- Al₂Te₅ (Cmc2₁), +2% biaxial strain parallel to (001), zero out-of-plane strain: rVV10 strain energy Es 4.770 meV/atom, average in-plane stress (tensile positive) 1.074 GPa
- LaFeGe₃ (I4mm), -2.25% biaxial strain parallel to (001): HSE06 (remark: without LO-TO splitting) highest Γ-point phonon frequency 329 1/cm
- Pt₃PdSi₂ (Cm): vdW-DF3-opt2 (remark: doubtful: it includes the strain energy of another functional's geometry) ΔEf -0.66 eV/atom
- Y₃PS₂ (P3̄m1): PBEsol (remark: without LO-TO splitting) highest Γ-point phonon frequency 318 1/cm
- AgBS2 (I-42d): r2SCAN ρ 4.712 g/cm³, mean nearest-neighbour distance 2.100 Å, a-axis length 5.491 Å, c-axis length 8.545 Å, mean bond length at the Ag site for 4-fold coordination 2.550 Å
- Ti2NbRh3 (P4/mmm): r2SCAN volume per atom 15.0 Å^3/atom
- L10 AuCu (P4/mmm), +1% uniaxial strain along [110]: PBEsol lowest zone-center optical phonon frequency (negative if imaginary) 145.7 1/cm
- ZrRu₄Si₃ (P4/mmm): HSE06 ΔEf -0.90 eV/atom
- GeSiC (P3m1), -1% uniaxial strain along [0001]: r2SCAN+SOC average DOS within approximately ±0.2 eV of the Fermi level 0.170 states/eV per atom, strain energy Es 1.371 meV/atom, uniaxial stress (tension positive) -2.747 GPa
- CuAgGaAlO₄ (I4̄): RPA@r2SCAN (remark: doubtful: the cell and its end members may not have kept one structure) ΔH_mix relative to Ag₂GaAlO₄ (I4̄) and Cu₂GaAlO₄ (I4̄) 30.49 meV/atom
- K2TaSCl5 (I4mm): HSE06 computed band gap 3.31 eV
- ScCu₅ (F4̄3m): PBEsol electron-phonon resistivity at 300 K 27.2 uOhm cm
- NaScCdF6 (P3): SevenNet-l3i5 (machine-learned potential) lowest zone-center optical phonon frequency (negative if imaginary) 46.52 1/cm
- SiO₂ (I4₁/amd): r2SCAN+D3(BJ) computed band gap 7.29 eV; vs measured: SiO2 (amorphous, fused silica): band gap = 9.0 eV (298 K)
- GeCl₃ (R3̄): LDA ΔEf -1.01 eV/atom
- Pb₂F₂ClBr (P4mm): PBEsol hole effective mass mh* harmonically averaged over directions 1.186 m₀, G_VRH 18.96 GPa, VRH-averaged elastic modulus E 50.40 GPa, C11 83.36 GPa, C12 43.26 GPa